Compound	Space group	System	Theory	Result
K2Li2ThO4	C2/m, No. 12	-	MACE-MPA-0 (machine-learned potential)	lowest Γ-point phonon frequency excluding acoustic modes (imaginary reported as negative) 84.72 cm^-1
Au2PdCuIn2	C2	-	PBEsol	lowest Γ-point phonon frequency excluding acoustic modes (imaginary reported as negative) 33.04 cm^-1; λ 0.537; electron MFP at 300 K 6.702 nm
Ta2W3Mn	R-3m	on the lattice of Ta2V3Mn	HSE06	lowest Γ-point phonon frequency excluding acoustic modes (imaginary reported as negative) 118.2 cm^-1
HgZnSSe	P63mc, No. 186	-	Stillinger-Weber (force field)	lowest Γ-point phonon frequency excluding acoustic modes (imaginary reported as negative) 40.18 cm^-1
OsOI2	Immm, No. 71	-	rVV10	lowest Γ-point phonon frequency excluding acoustic modes (imaginary reported as negative) 59.32 cm^-1
Na3Ag3Sb2	R-3m, No. 166	-	vdW-DF2	lowest Γ-point phonon frequency excluding acoustic modes (imaginary reported as negative) 30.22 cm^-1
CsSrIrH6	F-43m	on the lattice of CsBaIrH6	r2SCAN	lowest Γ-point phonon frequency excluding acoustic modes (imaginary reported as negative) 49.67 cm^-1; average high-frequency dielectric constant 3.256; orientationally averaged refractive index in the long-wavelength limit 1.804; birefringence (n_e − n_o) 0.000
ScSn3C3N	Pm, No. 6	on the lattice of GaSn3C3N	PBEsol	lowest Γ-point phonon frequency excluding acoustic modes (imaginary reported as negative) 87.86 cm^-1